DFT results

Calculations on interstitial H close to the interface of HfO2 on the Ga-terminated (001) surface of GaAs (0.1 Å into the GaAs from interface 2, the lower cation-terminated (001) face of GaAs against HfO2, bonded to 1 O at charge +1, bonded to 1 Ga + 1 Hf at charge -1) with HSE (remark: one site in one model; a metastable level; the H stays a proton, with its electrons on the stack's own atoms; this method missed its lab check; includes rebonding) yield an E_T,vert(0→+1) − E_V(GaAs) of 0.26 eV, an ionic relaxation energy in charge state +1 after a vertical transition from charge state 0 of 0.92 eV and a mass-weighted structural difference between the equilibrium geometries in charge states +1 and 0 of 13.6 amu^½ Å.